DFT results

crystal  space group  system  theory  remark  result
gaseous SiCp(OMe)3  -  -  PBE0-D3(BJ)  -  shortest Si-C distance (centre to ligand) 1.884 Å; longest Si-C distance (centre to ligand) 3.571 Å; Si-O distance (centre to ligand) 1.628 Å; intrinsic atomic orbital charge on the central Si 1.71 e; Bader charge on the central Si 3.17 e
geminal-silanol-terminated α-quartz SiO2(0001) (9.7 OH nm⁻²)  -  etch step (*O)Si(OH)3 + H3PO4(g) → *OH + Si(OH)3(OPO(OH)2)(g) (H3PO4 breaking the last Si-O back bond; once the site has reacted with 1 H2O), periodic slab with a lateral area of 1.44 nm²  transition-state theory on r2SCAN+rVV10  this method missed its lab check on barriers; a barrierless path may exist; a higher saddle may lie on the way; the products lie above the transition state  log10 of the rate of crossing the barrier in s⁻¹ (from the gas at 1 Torr, per free site, 250 °C) -3.9; log10 of the rate of crossing the barrier in s⁻¹ (from the gas at 1 Torr, per free site, 600 °C) -3.3; log10 of the rate constant of crossing the barrier in s⁻¹ (from the adsorbed state, 25 °C) -11.8; log10 of the rate constant of crossing the barrier in s⁻¹ (from the adsorbed state, 250 °C) -2.2; log10 of the rate constant of crossing the barrier in s⁻¹ (from the adsorbed state, 600 °C) 2.9
alpha-gallia  -  Cr_Ga defect  r²SCAN  -  distance from the Cr atom to its nearest neighbour, O (charge +3) 1.70 Å; displacement of the Cr atom from the lattice site (charge +3) 0.02 Å; distance from the Cr atom to its nearest neighbour, O (charge +2) 1.70 Å; displacement of the Cr atom from the lattice site (charge +2) 0.06 Å; distance from the Cr atom to its nearest neighbour, O (charge +1) 1.86 Å; displacement of the Cr atom from the lattice site (charge +1) 0.06 Å
an isolated pair of neutral Ge and As atoms  -  lowest electronic state found, classical scattering by the repulsive part of the potential, by centre-of-mass energy  scalar-relativistic ωB97M-V  not checked against measurements  momentum-transfer cross section (at 100 eV) 3.80 Å²; momentum-transfer cross section (at 300 eV) 2.39 Å²; momentum-transfer cross section (at 1000 eV) 1.35 Å²; momentum-transfer cross section (at 3000 eV) 0.694 Å²
TiN  Fm-3m  under a constant hydrostatic pressure of 4 GPa, in tension along [111], other stresses relaxed, stress and strain counted from the hydrostatic state  r²SCAN  -  transverse strain (perpendicular to the load and to [1-10], at 1% tensile strain) -0.2 %; transverse strain (perpendicular to the load and to [1-10], at 2.5% tensile strain) -0.6 %; transverse strain (perpendicular to the load and to [1-10], at 5% tensile strain) -1.1 %; transverse strain (perpendicular to the load and to [1-10], at 7.5% tensile strain) -1.6 %; transverse strain (perpendicular to the load and to [1-10], at 10% tensile strain) -2.1 %; transverse strain (perpendicular to the load and to [1-10], at 12.5% tensile strain) -2.5 %
Ni(CH2CHCH2)2 adsorbed on Ni/Si-terminated NiSi(111)  -  -  rev-vdW-DF2  -  shortest bond from adsorbate Ni to surface Si 2.33 Å; shortest bond from adsorbate Ni to surface Ni 2.44 Å; shortest bond from adsorbate C to surface Si 1.91 Å; longest Ni-C bond length within the adsorbate 2.24 Å; longest C-C bond length within the adsorbate 1.51 Å
reaction C6HF5(g) + e⁻ → C6F5⁺(g) + H⁻(g) + e⁻  -  parent molecule: pentafluorobenzene  B2GP-PLYP-D3(BJ)//ωB97X-D3(BJ)  not checked against measurements; a ground state's spin is unsure  thermochemical threshold energy at 0 K 14.25 eV
the gas-phase ion-pair formation e⁻ + GeH2(OH2) → GeH2⁻ + H2O⁺ + e⁻  -  -  B2GP-PLYP-D3(BJ)//ωB97X-D3(BJ)  not checked against measurements  thermochemical threshold energy at 0 K 11.93 eV